YInGa2O6 (P-3m1), -3% (0001) biaxial strain; PET-OMAD-S (machine-learned potential); E(ε) − E(0) 18.24 meV/atom; average of the two in-plane principal stresses (tension taken as positive) -8.718 GPa
ordered Cd0.5Zn0.5S (P-4m2), -4.5% (001) biaxial strain; Stillinger-Weber (force field); E(ε) − E(0) 34.45 meV/atom; average of the two in-plane principal stresses (tension taken as positive) -5.378 GPa
W2MoO9 (Cmmm), +2.4% biaxial strain in the (001) plane; PBE; E(ε) − E(0) 22.84 meV/atom; average of the two in-plane principal stresses (tension taken as positive) 9.575 GPa
ordered Ga0.75Al0.25N (P-43m), [111] axis strained uniaxially by +0.5%; GFN1-xTB (tight binding); E(ε) − E(0) 0.167 meV/atom; tension-positive uniaxial stress 0.834 GPa